Computed values

1. cubic barium chloride(110) surface, 12.9 Å film: PBEsol+D3(BJ) electron affinity 0.53 eV